Calculated properties

* Sn4PtIr in P4/mmm, +1.6% biaxial strain in the (001) plane, other dimensions held: SG4 theoretical band gap 0.0 eV